Calculated properties

formula	symmetry	system	method	remark	result
HfO2	Pca21	La on Hf's site next to N on O's site, in its lowest form at each charge	HSE06	the supercell may bias an open shell's anisotropy; a charge isn't stable at this strain; not checked against measurements	defect level E(+2/+1) − Ev, (001) biaxial strain of -2% 1.895 eV
the reaction Si2H6* → 2 SiH3* on Si-terminated NbSi2(10-12) precovered with 7.8 CH3O per nm²	-	1.53 nm² cell	RPBE//rev-vdW-DF2	the surface itself rearranges; the layer rearranges into a higher form than its reference, and a lower one may exist; the barrier may be too low, as DFT didn't follow the whole path	reverse activation energy relative to the separately adsorbed products 2.33 eV
non-crystalline In–Ga–Zn oxide with [In]:[Ga]:[Zn] = 1:2:1	-	In atom (bonded to 6 O at 2.07 to 2.38 Å), defect-free, quenched sample 5	r2SCAN	such values missed their lab check, which had only other elements; a learned potential made the glass	nuclear quadrupole interaction constant C_Q(¹¹⁵In) 255 MHz; EFG asymmetry parameter η 0.74
I adatom on Si-terminated tetragonal MoSi2(112) at an initial Br coverage of 6.5 nm⁻²	-	1.24 nm² cell	rev-vdW-DF2	the surface itself rearranges; the layer has a lower arrangement that the search missed	sum of net atomic Bader charges over the adsorbate -0.31 e; adsorption-induced work function change -0.16 eV; highest adsorbate normal-mode frequency (harmonic approximation) 137 cm⁻¹
(0001) face of ruthenium with 25% of its hcp hollows filled by oxygen in a 2×2 superstructure	-	surface Ru atom (bonded to O and 9 Ru, and to Zn of the adsorbate; 1.1 Å below the adsorbate-free surface's top heavy atom; one of 2 alike) beside reacted ZnEt2 (split into C2H5Zn (on Ru) and C2H5 (on Ru)), coverage 0.57 per nm²	r2SCAN ΔSCF on r2SCAN+rVV10 geometries	its lab check passed, but had no case like this; other products may be lower	binding energy of the Ru 3d5/2 photoemission line (zero at the Fermi level, calibrated using one measured line) 280.01 eV; XPS chemical shift of Ru 3d5/2 from the substrate component 0.02 eV; initial-state contribution to the Ru 3d5/2 core-level shift relative to the substrate peak 0.07 eV; Ru 3d5/2 XPS shift due to final-state effects, measured from the substrate's own peak -0.05 eV
HZO	Pc	N incorporated on the O sublattice next to Y incorporated on the Zr sublattice, polar orthorhombic phase, Hf and Zr in alternate (001) planes, charge +1, spin 1/2, on the O site with 2 Hf and 1 Zr at a mean 2.11 Å, about C1 symmetry, nucleus: O with 2 Zr at 2.04 to 2.12 Å and 1 Hf at 2.20 Å, 2.61 Å from the atom with the most spin	HSE06	-	principal component of A(¹⁷O) with the smallest absolute value -1.49 MHz; oxygen-17 hyperfine interaction tensor eigenvalue with the middle absolute value -1.72 MHz; largest-magnitude principal value of the ¹⁷O hyperfine tensor -15.9 MHz; core spin-polarisation contribution to A_iso(¹⁷O) 3.68 MHz
splitting of an adsorbed CHCHCHCHCHCH molecule into 2 CHCHCH adspecies on Ir(100)	-	-	r2SCAN+rVV10//rev-vdW-DF2	the same calculation in rev-vdW-DF2 missed its lab check	intrinsic activation energy of the surface step, from the adsorbed reactant 1.37 eV
gas-phase reaction WO2ClI + HI → WO2I2 + HCl	-	-	ωB97X-D3(BJ)	-	ΔS‡(298 K, 1 bar) relative to separated reactants on the singlet surface -152.0 J/(mol K); zero-point energy correction to the activation enthalpy from separated reactants (singlet pathway) -2.2 kJ/mol
H2O2-mediated oxidation of the SiGeSn model compound Si(SiH3)(SnH3)(OH)–H at the Si–H bond in water	-	3 further explicit waters, etchant at 1 mol/L, one-step oxidation	ωB97M-V/SMD//B3LYP-D4	this method missed its lab check; the change with temperature is unreliable; a lower path may exist	free energy of activation ΔG_act (80 °C, max. rise from reactants or any prior minimum) 145.7 kJ/mol; per-bond log10 TST rate (rate in s⁻¹) for 1 M etchant at T = 80 °C -8.7
elementary step Co(CH2CHCH2)* → Co(CH2CHCH)* + H* at the Co/Si-terminated (110) surface of CoSi2	-	-	harmonic transition-state theory on rev-vdW-DF2	this method missed its lab check on barriers; the surface itself rearranges	lg(k_fwd/s⁻¹) at 200 °C 6.6; lg(k_fwd/s⁻¹) at 300 °C 7.7; lg(k_fwd/s⁻¹) at 400 °C 8.5; common logarithm of the rate constant of the back reaction in s⁻¹ per site, at 300 °C and unit coverages 8.5
Dy2O3	Ia-3	interstitial B	r2SCAN	this charge state isn't settled	d_min(B–O), q = -2 1.44 angstrom
OH-terminated α-cristobalite SiO2(101) with 4.9 single Si-OH groups per nm²	-	band of the Si-O stretch of OH bonded to Si (mixed with the bend of OH bonded to Si; motion of the slab's own bonds; 5 modes per cell) at the reacting site before the step O-H* + Ir(EtCp)(cod) → O-Ir(cod)* + EtCpH (cod = 1,5-cyclooctadiene), 1.6 nm² cell	r2SCAN+rVV10	not checked against measurements	IR band intensity per simulation cell (electric field along the surface normal) 370 km/mol
non-crystalline In–Ga–Zn oxide with [In]:[Ga]:[Zn] = 1:1:4	-	Zn atom (bonded to 5 O; 3.99 Å from the defect) at interstitial H (charge -1; as H on metal; nearest metals In at 1.8 Å, In at 2.1 Å, Zn at 2.2 Å, Zn at 2.4 Å and Zn at 3.2 Å)	r2SCAN	such values missed their lab check; a learned potential made the glass; usually not the lowest form at this charge	⁶⁷Zn C_Q -12.6 MHz; EFG asymmetry parameter η 0.80
alpha-quartz germanium dioxide	P3_121	Co_i migration, path: the lowest for long-range travel along one line, charge +2	PBEsol	a rival form or path lies close; the supercell may bias an open shell's anisotropy; not checked against measurements	strain derivative of the migration barrier for biaxial strain in the (001) plane (tensile positive) -8 meV/%; min. dE_m/dε over orientations (uniaxial stress ∥ [100], tensile ε > 0) -20 meV/%; max. dE_m/dε over orientations (uniaxial stress ∥ [100], tensile ε > 0) 31 meV/%
decomposition of TaCl* to Ta* and Cl* on the (10-12) surface of TaSi2, Si-terminated and precovered with 15.7 Si per nm²	-	1.53 nm² cell	rev-vdW-DF2	this method missed its lab check on clean surfaces' barriers; the layer has a lower arrangement that the search missed; the surface itself rearranges; the layer rearranges into a higher form than its reference, and a lower one may exist; the layer is metastable; only an estimate, as no saddle converged	transition-state energy relative to that on the clean surface, both referenced to the gas phase -1.32 eV
SiGe (F-43m) with Be on 1.56% of the Ge sites (3.7×10²⁰ cm⁻³)	-	ordered alloy, periodic array of neutral dopants, at the undoped r2SCAN lattice, no spin-orbit coupling	TASK on r2SCAN geometries	not checked against measurements	energy of the L valley above the CBM (undoped) 0.541 eV; doping-induced shift of the L valley relative to the conduction band edge -0.004 eV
the gas-phase protolysis Pt(CH3)2(cod) + H2O2 → Pt(CH3)(OOH)(cod) + CH4	-	cod: 1,5-cyclooctadiene	ωB97X-D3(BJ)	-	length of the first reactant's platinum–carbon bond undergoing reaction 2.06 angstrom; Mayer bond order in reactant 1 of the Pt–C bond involved in the reaction 0.93; q(Pt) (Hirshfeld, reactant 1) 0.36 e; reacting H-O bond distance in reactant 2 0.97 angstrom; Mayer bond order of the reacting H-O bond in the second reactant 0.98
H-Ge(110) surface with each top Ge atom singly terminated	-	etch step (*Ge)(*GeH)2Ge• + Cl2(g) → (*Ge)(*GeH)2GeCl + Cl(g) (the dangling bond taking Cl from Cl2), 1.36 nm² cell	rev-vdW-DF2//r2SCAN+rVV10	not checked against measurements; other bonds change too; without the halogen atom's spin-orbit coupling	reaction energy ΔEr (free reactants → free products) -0.94 eV; E(adsorbed products) − E(separated reactants) -2.63 eV
RuO2(110)-supported Sb_6 cluster (bare support)	-	lowest form found, unreacted with the surface	PBEsol	the same calculation in r2SCAN+rVV10 missed its lab check; a larger cell may hold a lower, longer shape; the slab's magnetism may be an artefact	energy gain per atom on clustering of isolated adatoms (positive if clustering is favourable) 0.46 eV; reaction energy for cluster(N) → cluster(N−1) + isolated adatom, all adsorbed 0.61 eV; cohesive energy per atom of the adsorbed cluster, including its bonding to the surface, vs. free atoms (positive = bound) 3.58 eV; energy to split into supported clusters of 4 and 2 atoms 0.28 eV; energy to split into supported clusters of 3 and 3 atoms 0.28 eV
beta-Si3N4	P63/m	C on Si's site next to Hf on Si's site, charge -3, spin 1/2, about C1 symmetry, nucleus: Si with 4 N at 1.70 to 1.74 Å, 2.6 Å from the atom with the most spin	r2SCAN on HSE06 geometries	-	Voronoi spin population of the atom 0.021 electrons
θ-alumina	-	Ga incorporated on the Al sublattice next to Mg incorporated on the Al sublattice, charge 0, spin 1/2, on the Al site with 4 O at a mean 1.77 Å and the Al site with 6 O at a mean 1.93 Å, about C1 symmetry, nucleus: O with 2 Al at 1.72 to 1.73 Å and 1 Mg at 1.96 Å, 2.87 Å from the atom with the most spin	PBEsol on HSE06 geometries	HSE06, which gave the structure, may spread the hole too far	isotropic ¹⁷O HFCC -4.25 MHz; anisotropic part b of the ¹⁷O hyperfine interaction (A∥ = a_iso + 2b) -10.3 MHz; CQ(¹⁷O) 2.05 MHz; Voronoi spin population of the atom 0.066 electrons
gaseous MoCl5(OH)	-	name: pentachloro(hydroxo)molybdenum	ωB97M-V//ωB97X-D3(BJ)	not checked against measurements; unsure, as CCSD(T) disagrees	ionization energy (adiabatic, cation rearranged) 8.73 eV; anion vertical detachment energy 5.08 eV
amorphous InGaZnO4 generated with a cooling rate of 3 K/ps	-	O atom (bonded to 1 In and 2 Ga; to 2 In and 2 Ga without the defect; 3.39 Å from the defect) at interstitial H (charge -1; as a hydroxyl; nearest metals Ga at 2.4 Å, Zn at 2.4 Å, In at 2.5 Å, In at 2.8 Å and Ga at 3.3 Å)	r2SCAN	such values missed their lab check; a learned potential made the glass; it may ionize in a larger cell; metals trap two of the electrons, and in HSE06 such forms are almost never as stable as charge +1; includes a lasting rearrangement of the glass	¹⁷O C_Q 5.22 MHz; EFG asymmetry parameter η 0.42
amorphous oxide of In and Ga in the atomic ratio 3:1	-	O atom (bonded to 4 In; 3.56 Å from the defect) (the higher in shift of 2 such) at an O vacancy (charge 0; the missing O was bonded to 2 In and 1 Ga; nearest metals In at 1.9 Å, In at 2.1 Å, Ga at 2.1 Å, In at 3.4 Å and In at 3.5 Å)	r2SCAN	not checked against measurements; a learned potential made the glass; it may ionize in a larger cell; with the core hole its sign may differ	initial-state O 1s core-level binding energy shift relative to the O average in the defect-free film 0.03 eV; initial-state ΔBE(O 1s) vs. the same atom without the defect -0.02 eV
the gas-phase dissociative electron attachment e⁻ + ReO2Cl3 → ReO2Cl2 + Cl⁻	-	-	CCSD(T)//ωB97X-D3(BJ)	not checked against measurements; some of this molecule's thresholds have a large triples correction	thermochemical threshold at 0 K -1.54 eV
gallium nitride	-	F incorporated on the N sublattice next to Mn incorporated on the Ga sublattice, charge +2, spin 2, about Cs symmetry, nucleus: Ga with 4 N at 1.93 to 1.98 Å, 3.13 Å from the atom with the most spin, mean of 2 alike	HSE06	-	⁶⁹Ga quadrupolar coupling constant CQ 13.1 MHz; EFG asymmetry parameter η 0.85; Voronoi spin population of the atom 0.002 electrons; atomic s spin population ρs (PAW sphere) 0.002 electrons
amorphous Al2O3 with an amorphous HfO2 overlayer	-	O atom (bonded to 3 Al at 1.75 to 1.93 Å; 1.2 Å from the defect's centre; 3.1 Å into the amorphous Al2O3 from the interface) at an O vacancy (charge +2; 3.1 Å into the amorphous Al2O3 from the interface) in a stack	HSE06 ΔSCF	atoms' shifts narrowly missed their lab check; one small model of the interface; atoms move off their sites; the defect has rebonded away from its first site	O 1s core-level shift relative to the same atom in the defect-free structure 1.35 eV
molybdenum monocarbide	P-6m2	Mn diffusion by exchange with a vacancy, on C's site, paired with a vacancy of C, rich limits set by the pure elements or spontaneous vacancies, ignoring other compounds	r2SCAN	this method missed its lab check; diffusion in real samples may be far faster	Mo-rich activation energy for diffusion via equilibrium vacancies 4.07 eV; C-rich activation energy for diffusion via equilibrium vacancies 4.50 eV
the reaction Ni(PF3)4* → Ni(PF3)3* + PF3* on Al-terminated Ni2Al3(10-11)	-	-	rev-vdW-DF2	this method missed its lab check; only an estimate, as no saddle converged	intrinsic activation energy of the surface step, from the adsorbed reactant 0.77 eV; energy of the activated complex relative to the reactant in the gas phase 0.27 eV
rutile (titanium dioxide)	-	Pd incorporated on the Ti sublattice	DD-RSH-CAM	a charge may not be stable	classical electron capture barrier for charge state 0 0.20 eV
H-terminated Si0.5Ge0.5(100)-(2×1) with one H per dimer atom	-	etch step (*Ge)(*Si)GeF2 + HF(g) + H2O(g) → (*Si)GeF3 + *GeH + H2O(g) (HF breaking the Ge-Ge back bond, with H2O as the proton's relay; once the site has reacted with 1 HF), at the Ge that starts bonded to F at 1.75, F at 1.77, Si at 2.39 and Ge at 2.42 Å, whose 2.42 Å bond breaks, 1.22 nm² cell	r2SCAN+rVV10	its k-points omit Γ, so the gap may be too wide; one random arrangement of the alloy	lowest unoccupied energy level of the slab relative to vacuum after the reaction step and removal of any gaseous product -3.84 eV
amorphous oxide of Ga and Zn in the atomic ratio 5:1	-	Ga atom (bonded to 4 O; 3.57 Å from the defect) at interstitial H (charge -1; as a hydroxyl; nearest metals Ga at 2.4 Å, Ga at 2.6 Å, Zn at 2.7 Å, Ga at 3.0 Å and Ga at 3.2 Å)	HSE06 on r2SCAN geometries	such values missed their lab check; a learned potential made the glass; metals trap two of the electrons; includes a lasting rearrangement of the glass	⁷¹Ga quadrupolar coupling constant C_Q -18.4 MHz